HSE gives Fe replacing Ga next to a N vacancy in wurtzite GaN (P6_3mc) (charge +1, spin 5/2, about Cs symmetry, nucleus: Ga with 4 N at 1.94 to 1.95 Å, 3.19 Å from the atom with the most spin, mean of 2 alike) (remark: the isotropic part lacks core polarization) an A_iso(⁶⁹Ga) of 8.11 MHz and a dipolar hyperfine coupling T(⁶⁹Ga) (A∥ = A_iso + 2T) of 1.24 MHz.